DFT results

CoPtGeSi (P4mm, #99); PBEsol; density 10.99 g/cm³; mean distance to the nearest neighbour 2.406 Å; lattice constant a 3.264 Å; lattice constant c 5.031 Å; mean distance from Pt to its 6 nearest neighbours 2.492 Å
tungsten mononitride (P6<sub>3</sub>/mmc, #194); PBE; density of states within about 0.4 eV of the Fermi level 0.411 states/eV per atom
HfTiCN (P3m1); SCAN (remark: doubtful: it includes the strain energy of another functional's geometry); formation energy -1.32 eV/atom
Pd<sub>2</sub>SnPtTe<sub>4</sub> (Pm, #6), 1 + 1 superlattice; PET-OMAD-S (machine-learned potential); volume 23.5 Å³/atom